First-principles data

According to rVV10, PbSnS2 (P63mc) (remark: doubtful: it relaxed to a cell whose proportions differ from the given one's by over 8%) has a volume of 31.0 Å³ per atom.
At the HSE06 level, Au2In2Sb (P-3m1) (-4.5% uniaxial strain along [11-20], other dimensions held) shows a minimum optical phonon frequency ω_min at the Γ point (imaginary modes negative) of 55.30 1/cm.